compound	method	result
Cu2O grown at 1100 °C (anion share 0.7) with Li at a doping level of 10^16 cm⁻³	VASP (PBEsol)	acceptor ionization energy 0.145 eV
Mg-doped cubic GaN (10^15 cm⁻³) grown at 950 °C with an anion share of 1	our DFT code (r2SCAN)	acceptor ionization energy 0.127 eV
10^18.8 cm⁻³ Zn-doped CuGaSe2 from growth at 650 °C, Cu share 0.75 and anion share 1	VASP (PBEsol)	acceptor ionization energy 0.0408 eV; supersaturation of the dopant -0.554 eV